Computed values

[r2SCAN+rVV10 on r2SCAN geometries] Al_i in amorphous SnO₂, charge state +3, EF at midgap, averaged over the lowest-energy site of each cell (remark: not checked against measurements; a learned potential made the glass): solution energy relative to bulk Al = -8.02 eV, solution energy relative to an isolated Al atom = -11.76 eV